Task: estimate the PBEsol result for RbNa2Au3BiSb in R3m.
Answer: bulk modulus 27 GPa

Q: What does MACE-MPA-0 (machine-learned potential) give for a (100)-oriented surface of orthorhombic Zn<sub>2</sub>CdMg<sub>2</sub>Se<sub>5</sub> in Imm2 (t<sub>film</sub> = 6.2 Å)?
A: The surface energy is 0.37 J/m2.

Task: estimate the PBEsol result for a neutral C monovacancy (v<sub>C</sub>) (next to 3 Ta and 3 V) in rhombohedral CrVTa<sub>4</sub>C<sub>4</sub> in R-3m (40-atom supercell, elemental reference states).
Answer: formation energy 1.39 eV

Q: What does BEEF-vdW give for monoclinic Pd<sub>4</sub>Ru<sub>3</sub> in C2/m?
A: The volume is 14.9 Å³/atom.

Q: What does PBEsol give for orthorhombic TiSc<sub>2</sub>O<sub>5</sub> in Cmcm?
A: The volume is 12.4 Å³/atom.

Task: estimate the MS0 result for the (001) surface plane of K2TiBr4I2 in C2/m (t_film = 6.2 Å) (remark: doubtful: it includes the strain energy of another functional's geometry).
Answer: surface energy 0.06 J/m2

Q: What does PBEsol give for orthorhombic InCdSr<sub>4</sub>Si<sub>2</sub> in Pmm2?
A: The density of states within about 0.4 eV of the Fermi level is 0.619 states/eV per atom.

Task: estimate the HSE06+D3 result for monoclinic InClBr<sub>2</sub> in C2.
Answer: theoretical smallest direct gap 4.207 eV

Task: estimate the HISS result for an atomically thin sheet of TaS<sub>2</sub> (tantalum disulfide).
Answer: density of states within about 0.4 eV of the Fermi level 0.360 states/eV per atom

Task: estimate the HSE06 result for a (110)-oriented surface of tetragonal GaZn<sub>2</sub>Y<sub>3</sub> in P4/mmm (t<sub>film</sub> = 5.0 Å).
Answer: work function 3.44 eV

Q: What does PBEsol give for Sr substituting for Rb (site 3 of 3) in Rb3KZn2Sn2 in Pm (1 in 12)?
A: The theoretical widest gap near the Fermi level is 0.311 eV and the theoretical gap between filled and empty levels is 0.000 eV.

Q: What does SCAN+rVV10 give for a (001)-oriented surface of orthorhombic Au<sub>2</sub>TlRbI<sub>4</sub> in I222 (t<sub>film</sub> = 13.0 Å)?
A: The electron affinity is 3.23 eV.

Task: estimate the PBEsol result for orthorhombic HgLi<sub>2</sub>SiSe<sub>4</sub> in Pmn2<sub>1</sub>.
Answer: theoretical band gap 1.41 eV

Task: estimate the HSE06 result for the (10-10) surface of CoIn8 in P-62m (20.2 Å film) (remark: doubtful: it includes the strain energy of another functional's geometry).
Answer: surface energy 0.50 J/m2

Task: estimate the r2SCAN+SOC result for a (010)-oriented surface of monoclinic BaSbAs in P2<sub>1</sub>/m (t<sub>film</sub> = 4.3 Å) (remark: doubtful: it includes the strain energy of another functional's geometry).
Answer: surface energy 0.47 J/m2

Q: What does HSEsol+SOC give for a (11-20)-oriented surface of rhombohedral BaSiF<sub>6</sub> (barium hexafluorosilicate) in R-3m (t<sub>film</sub> = 3.6 Å)?
A: The ionization energy is 10.03 eV.

Task: estimate the HSEsol result for a neutral Ti vacancy (12-fold site) in Ti3B2 in P4/mbm (30-atom cell).
Answer: density of states within about 0.4 eV of the Fermi level 0.624 states/eV per atom

Q: What does HSE06 give for the (010) surface of CuSbSe in Pnma (6.1 Å film)?
A: The electron affinity is 4.11 eV.

Task: estimate the r2SCAN result for an In dopant on an Ag site (In<sub>Ag</sub>) (next to 5 Ag and 7 Au) in monoclinic Ag<sub>5</sub>Au<sub>7</sub> in C2/m (1-in-15 replacement) (remark: doubtful).
Answer: density of states within about 0.4 eV of the Fermi level 0.236 states/eV per atom

Q: What does PBEsol give for a neutral Y self-interstitial (Y<sub>i</sub>) in monoclinic ZrY<sub>2</sub>O<sub>5</sub> in C2/c (32-atom supercell, elemental reference states)?
A: The formation energy is 3.16 eV.

Q: What does rVV10 give for ZrSn4S4Se6 in P3m1?
A: The theoretical widest gap near the Fermi level is 0.416 eV and the theoretical gap between filled and empty levels is 0.416 eV.

Q: What does PBEsol give for a Cd dopant on an In site (Cd<sub>In</sub>) (site 6 of 6) in monoclinic In<sub>6</sub>ZnGeN<sub>8</sub> in Pm (1-in-12 replacement) (remark: doubtful)?
A: The net spin moment of the cell is 0.113 μB and the largest spin moment on one atom is 0.034 μB.

Task: estimate the r2SCAN+D3(BJ) result for a neutral Se-on-Pt antisite (site 3 of 4) in Pt2Se3Te in P3m1 (36-atom cell).
Answer: density of states within about 0.4 eV of the Fermi level 0.268 states/eV per atom

Q: What does r2SCAN give for Li substituting for Mg in Mg4NiCu in P4/mcc (6.25% Li)?
A: The lattice constant a is 6.300 Å, the lattice constant c is 5.201 Å, the mean distance from the doped site to its 4 nearest neighbours is 2.676 Å and the change in volume per atom is -0.785 %.

Task: estimate the r2SCAN+D3(BJ) result for WSTe in Pm.
Answer: mean spacing of the layers 6.773 Å

Q: What does PBEsol+D3(BJ) give for Lu substituting for La in LaCuO2 in P63/mmc (1 in 8) (remark: doubtful: it includes the strain energy of another functional's geometry)?
A: The substitution energy is 0.08 eV.

Q: What does PBEsol give for FeCo3 in P-3m1?
A: The volume is 10.2 Å³/atom.

Task: estimate the rVV10 result for a Ta dopant on a vanadium site (Ta<sub>V</sub>) in trigonal VMoSe<sub>2</sub>Te<sub>2</sub> in P3m1 (1-in-4 replacement).
Answer: substitution energy -0.10 eV

Q: What does HSE06 give for a La dopant on an Y site (La<sub>Y</sub>) in M-yttrium tantalate (dopant: La, 12.5%)?
A: The lattice constant a is 7.000 Å, the lattice constant b is 11.03 Å, the lattice constant c is 5.062 Å, the mean distance from the doped site to its 8 nearest neighbours is 2.457 Å and the change in volume per atom is 1.595 %.

Task: estimate the PET-MAD-S 1.6 (machine-learned potential) result for a Sn dopant on a Pt site (Sn<sub>Pt</sub>) in MoPt2-type Pt<sub>2</sub>W (1-in-18 replacement).
Answer: substitution energy 1.51 eV

Q: What does HSE06 give for a slab model of the (010) surface of Mn<sub>2</sub>GeO<sub>4</sub> (manganese orthogermanate) (thickness ≈ 14 Å, Mg substituted for the outermost Mn)?
A: The net magnetic moment is 0.95 μB/atom.

Task: estimate the LDA result for Ag substituting for Ni (site 1 of 2) in Co3Pd5Ni2 in P3m1 (16.7% Ag).
Answer: density of states within about 0.4 eV of the Fermi level 1.264 states/eV per atom, spin polarisation near the Fermi level -55.13 %, net spin moment of the cell 23.78 μB and largest spin moment on one atom 1.935 μB